Al4CN2O in #82
functional: HSE06
formation energy: -1.39 eV/atom

zinc-doped GaP with a dopant concentration of 10^18.35 cm⁻³, annealed at 350 °C after growth at 850 °C, an anion share of 0.5 and a hydrogen partial pressure of 10^−3.5 bar
functional: VASP (PBEsol with hybrid band edges)
log10 of the holes per cm³: 18.21
acceptor level: 0.0451 eV
log10 of the compensating charge per cm³: 15.74
supersaturation: -0.435 eV